Simulation summary

GGA-PBEsol gives the (100) face of WGeSi (space group I4mm, No. 107) (thickness t = 4.9 Å) a surface formation energy of 2.41 J/m2.
GGA-PBE predicts that cubic BAs (space group F4̄3m, No. 216) has a total (electronic + ionic) dielectric constant of 9.9.